Ga7N4P3 (R3m) was studied in GGA-PBEsol, where its V/N equals 14.8 Å^3/atom. monoclinic ReMoO5 (Cc) (biaxial ε_∥ = +1%, (100) plane) was studied in WC, where its electronic density of states near the Fermi level (within about 0.4 eV) equals 0.368 states/eV per atom. Within r²SCAN, rhombohedral NaSc2FeO6 (R-3) is found to have a V/N of 11.4 Å^3/atom. Within GGA-PBE, monoclinic TaNb2AsO10 (Pm) (external pressure of 2.5 GPa) is found to have a m_e* of 0.94 m_0.